First-principles data

Task: estimate the revPBE+U result for tetragonal NaLaHf$_{2}$O$_{6}$ (space group P4/mmm, #123) (at 12 GPa).
Answer: elastic tensor component C$_{33}$ 405.0 GPa and elastic tensor component C$_{44}$ 55.38 GPa

Task: estimate the DFT-PBE result for trigonal Y$_{2}$AlN$_{3}$ (space group P$\bar{3}$m1, #164).
Answer: elastic tensor component C$_{33}$ 363.0 GPa and elastic tensor component C$_{44}$ 98.32 GPa

Q: What does PBE+D3 give for rhombohedral ordered Cs$_{0.5}$Rb$_{0.5}$H (space group R$\bar{3}$m, #166)?
A: The elastic tensor component C$_{33}$ is 18.46 GPa, the elastic tensor component C$_{44}$ is 8.69 GPa, the Poisson's ratio (Voigt–Reuss–Hill average) is 0.187, the longitudinal wave speed c$_{L}$ in a polycrystal is 2.541 km s⁻¹, the isotropic aggregate V$_{S}$ is 1.577 km s⁻¹ and the Θ$_{D}$ (elastic) is 166.7 K.

Q: What does DFT-PBEsol give for tetragonal Al$_{3}$As$_{2}$Sb (space group I$\bar{4}$m2, #119) (on the lattice of Ga3As2Sb)?
A: The elastic tensor component C$_{33}$ is 98.56 GPa, the elastic tensor component C$_{44}$ is 45.00 GPa, the Poisson's ratio (Voigt–Reuss–Hill average) is 0.284, the longitudinal wave speed c$_{L}$ in a polycrystal is 5.403 km s⁻¹, the isotropic aggregate V$_{S}$ is 2.969 km s⁻¹ and the Θ$_{D}$ (elastic) is 338.9 K.

Q: What does DFT-PBEsol give for tetragonal PbAl$_{2}$Te$_{4}$ (space group I422, #97)?
A: The elastic tensor component C$_{33}$ is 80.83 GPa, the elastic tensor component C$_{44}$ is 20.21 GPa, the Poisson's ratio (Voigt–Reuss–Hill average) is 0.286, the longitudinal wave speed c$_{L}$ in a polycrystal is 3.017 km s⁻¹, the isotropic aggregate V$_{S}$ is 1.652 km s⁻¹ and the Θ$_{D}$ (elastic) is 174.8 K.

Q: What does DFT-PBE give for tetragonal germanium diiodide (space group P4$_{2}$/mnm, #136) (on the lattice of SnI2)?
A: The elastic tensor component C$_{33}$ is 23.55 GPa, the elastic tensor component C$_{44}$ is 9.03 GPa, the Poisson's ratio (Voigt–Reuss–Hill average) is 0.083, the longitudinal wave speed c$_{L}$ in a polycrystal is 1.923 km s⁻¹, the isotropic aggregate V$_{S}$ is 1.297 km s⁻¹ and the Θ$_{D}$ (elastic) is 118.0 K.

Q: What does GFN1-xTB (tight binding) give for trigonal ordered Si$_{0.5}$Ge$_{0.5}$ (space group P3m1, #156)?
A: The elastic tensor component C$_{33}$ is 138.3 GPa and the elastic tensor component C$_{44}$ is 33.53 GPa.

Task: estimate the rVV10 result for WSeTe (space group P63mc).
Answer: elastic tensor component C$_{33}$ 55.95 GPa, elastic tensor component C$_{44}$ 16.26 GPa and Poisson's ratio (Voigt–Reuss–Hill average) 0.221

Q: What does DFT (LDA) give for rhombohedral PbSnI$_{4}$ (space group R$\bar{3}$m, #166)?
A: The elastic tensor component C$_{33}$ is 23.30 GPa, the elastic tensor component C$_{44}$ is 7.55 GPa and the Poisson's ratio (Voigt–Reuss–Hill average) is 0.291.

Task: estimate the LAK result for wurtzite AlSb (space group P63mc).
Answer: elastic tensor component C$_{33}$ 116.5 GPa and elastic tensor component C$_{44}$ 27.18 GPa

Q: What does DFT-r2SCAN give for La2SbF2Cl (space group P4mm) (on the lattice of La2AsF2Cl)?
A: The elastic tensor component C$_{33}$ is 125.6 GPa and the elastic tensor component C$_{44}$ is 32.44 GPa.

Q: What does DFT-PBE give for tetragonal TaWSe$_{8}$ (space group P422, #89)?
A: The elastic tensor component C$_{33}$ is 137.2 GPa and the elastic tensor component C$_{44}$ is 19.64 GPa.

Q: What does DFT-PBEsol give for tetragonal HfNbN$_{2}$ (space group P4/mmm, #123)?
A: The elastic tensor component C$_{33}$ is 674.8 GPa, the elastic tensor component C$_{44}$ is 113.0 GPa, the Poisson's ratio (Voigt–Reuss–Hill average) is 0.277, the longitudinal wave speed c$_{L}$ in a polycrystal is 6.813 km s⁻¹, the isotropic aggregate V$_{S}$ is 3.785 km s⁻¹ and the Θ$_{D}$ (elastic) is 565.9 K.

Q: What does WC give for NaLiCl2 (space group P4/mmm)?
A: The elastic tensor component C$_{33}$ is 59.49 GPa, the elastic tensor component C$_{44}$ is 15.08 GPa, the Poisson's ratio (Voigt–Reuss–Hill average) is 0.246, the longitudinal wave speed c$_{L}$ in a polycrystal is 4.991 km s⁻¹, the isotropic aggregate V$_{S}$ is 2.896 km s⁻¹ and the Θ$_{D}$ (elastic) is 353.8 K.

Task: estimate the rev-vdW-DF2 result for hexagonal WMoS$_{2}$Se$_{2}$ (space group P$\bar{6}$m2, #187).
Answer: elastic tensor component C$_{33}$ 51.62 GPa and elastic tensor component C$_{44}$ 15.31 GPa

Q: What does DFT-PBEsol give for rhombohedral Y$_{4}$Se$_{3}$ (space group R$\bar{3}$m, #166)?
A: The elastic tensor component C$_{33}$ is 112.5 GPa, the elastic tensor component C$_{44}$ is 47.01 GPa, the Poisson's ratio (Voigt–Reuss–Hill average) is 0.285, the longitudinal wave speed c$_{L}$ in a polycrystal is 4.633 km s⁻¹, the isotropic aggregate V$_{S}$ is 2.539 km s⁻¹ and the Θ$_{D}$ (elastic) is 288.7 K.

Task: estimate the DFT-PBE result for rhombohedral Li$_{2}$TaVO$_{6}$ (space group R$\bar{3}$, #148) (on the lattice of Li2TaAsO6).
Answer: elastic tensor component C$_{33}$ 289.9 GPa and elastic tensor component C$_{44}$ 108.6 GPa

Task: estimate the DFT-PBEsol result for tetragonal Ga$_{2}$AlP$_{3}$ (space group I$\bar{4}$m2, #119) (on the lattice of Ga2AlAs3).
Answer: elastic tensor component C$_{33}$ 93.46 GPa, elastic tensor component C$_{44}$ 53.75 GPa, Poisson's ratio (Voigt–Reuss–Hill average) 0.143, longitudinal wave speed c$_{L}$ in a polycrystal 5.855 km s⁻¹, isotropic aggregate V$_{S}$ 3.780 km s⁻¹ and Θ$_{D}$ (elastic) 435.6 K

Q: What does DFT-PBEsol give for hexagonal rubidium graphite (space group P6/mmm, #191)?
A: The elastic tensor component C$_{33}$ is 44.24 GPa and the elastic tensor component C$_{44}$ is 4.69 GPa.

Task: estimate the AM05 result for trigonal Cu$_{2}$InGaO$_{4}$ (space group P$\bar{3}$m1, #164).
Answer: elastic tensor component C$_{33}$ 405.7 GPa, elastic tensor component C$_{44}$ 23.23 GPa, Poisson's ratio (Voigt–Reuss–Hill average) 0.360, longitudinal wave speed c$_{L}$ in a polycrystal 5.626 km s⁻¹, isotropic aggregate V$_{S}$ 2.630 km s⁻¹ and Θ$_{D}$ (elastic) 381.4 K

Task: estimate the DFT-PBEsol result for trigonal ordered AlAs$_{0.5}$Sb$_{0.5}$ (space group P3m1, #156).
Answer: elastic tensor component C$_{33}$ 126.5 GPa, elastic tensor component C$_{44}$ 25.69 GPa, Poisson's ratio (Voigt–Reuss–Hill average) 0.276, H$_{V}$ (empirical estimate) 4.820 GPa, longitudinal wave speed c$_{L}$ in a polycrystal 5.082 km s⁻¹ and isotropic aggregate V$_{S}$ 2.825 km s⁻¹

Q: What does DFT-r2SCAN give for hexagonal gallium phosphide?
A: The elastic tensor component C$_{33}$ is 196.0 GPa and the elastic tensor component C$_{44}$ is 48.53 GPa.

Q: What does DFT (LDA) give for MgZnO2 (space group P3m1)?
A: The elastic tensor component C$_{33}$ is 185.0 GPa, the elastic tensor component C$_{44}$ is 44.61 GPa, the Poisson's ratio (Voigt–Reuss–Hill average) is 0.361, the longitudinal wave speed c$_{L}$ in a polycrystal is 6.825 km s⁻¹, the isotropic aggregate V$_{S}$ is 3.186 km s⁻¹ and the Θ$_{D}$ (elastic) is 473.7 K.

Task: estimate the PBE+D3(BJ) result for trigonal Zn$_{3}$Se$_{2}$Te (space group P$\bar{3}$m1, #164).
Answer: elastic tensor component C$_{33}$ 121.3 GPa and elastic tensor component C$_{44}$ 38.71 GPa